Calculated properties

According to PET-OMAD-S (machine-learned potential), the (001) facet of tetragonal HfZrN$_2$ (I4$_1$/amd) (4.5-Å-thick slab) has an E$_{surf}$ of 1.47 J m-2.
At the LDA level, hexagonal TaNbN$_2$ (P-6m2) (remark: doubtful: it includes the strain energy of another functional's geometry) shows a ΔH$_f$ of -1.51 eV/atom.
At the PBE+D3(BJ) level, a sheet of Hf2SSe2Te (Pm) (3 layers) (remark: doubtful) shows a work function Φ of 4.90 eV.
At the RPBE level, the (110) facet of cubic MoCoSi (F-43m) (3.9-Å-thick slab) (remark: doubtful: it includes the strain energy of another functional's geometry) shows an E$_{surf}$ of 2.00 J m-2.
According to GGA-PBEsol, the (001) facet of monoclinic HZO (P2$_1$/m) (14.3-Å-thick slab) (remark: doubtful: the cells may differ in a second way, such as a distortion that only some of them made, so their differences needn't come from the stated change) has a nearest-neighbor distance averaged over all atoms of 2.030 Å, a slab thickness between the outermost nuclei of 13.08 Å and a closest atom–atom distance of 1.982 Å.
At the r2SCAN+D3(BJ)-ATM level, a neutral selenium vacancy (V$_{\mathrm{Se}}$) (site 1 of 3) in monoclinic Hf$_3$ZrS$_5$Se$_3$ (Cm) (24-site supercell, all Δμ = 0 relative to the elemental phases) (remark: doubtful: it includes the strain energy of another functional's geometry) shows an E$_f$ of 3.94 eV.
According to GGA-PBEsol, the (010) surface of WMoSi4 (Cmmm) (11.7 Å film) has a work function Φ of 4.49 eV.
At the rev-vdW-DF2 level, an isolated sheet of 1T-PtSSe (layer count 2) shows a computed lowest direct bandgap of 0.858 eV.
According to GGA-PBE, IrPd2NiGe2 (P4/nmm) has a mean density of states in a window of roughly ±0.4 eV centred on E$_F$ of 0.448 states/eV per atom.
According to revPBE, CsRbAgInCl6 (F-43m) has a mean atomic volume of 32.0 Å³ per atom.
According to GGA-PBEsol, cadmium at the antimony position (Cd$_{\mathrm{Sb}}$) (site 1 of 2) in a sheet of ScBiSb$_2$Te$_6$ (site fraction 1/4) has an a-axis lattice constant of 4.191 Å, a lattice constant b of 7.359 Å, a distance between the outermost atomic planes of 7.224 Å, a mean dopant-site bond length (CN = 6) of 3.015 Å and a relative change in area per atom of -0.735 %.
At the r²SCAN level, a neutral Sn-on-Ga antisite in Mn2GaAlSn2 (P4mm) (24-atom cell) (remark: doubtful: two programs disagree under PBEsol) shows a total spin moment per cell of 25.54 μB.
At the GGA-PBE level, the (001) facet of rutile germania (7.2-Å-thick slab) shows an ionization potential of 6.98 eV.
At the GGA-PBEsol level, hexagonal cadmium sulphide shows an a-axis lattice constant of 4.124 Å and a c of 6.710 Å. In the lab, it shows a = 4.16, c = 6.76 Å (wurtzite, 300 K).
At the GGA-PBE level, an isolated sheet of bismuth(III) selenide (biaxial strain ε$_∥$ = +1%) shows an a-axis lattice constant of 4.221 Å and a distance between the outermost atomic planes of 6.973 Å.
At the LDA level, a (001)-oriented film of tungsten disilicide (~8 Å thick, outermost Si replaced by As) shows a mean density of states in a window of roughly ±0.2 eV centred on E$_F$ of 0.736 states/eV per atom.